## Li2O2 (P-6m2, #187)
r2SCAN meta-GGA results
ε∞: 2.74
frequency of the lowest-lying optical mode: 251 cm^-1
maximum zone-center phonon frequency with LO-TO splitting: 841 cm^-1
polar coupling factor 1/ε(∞) − 1/ε(0): 0.259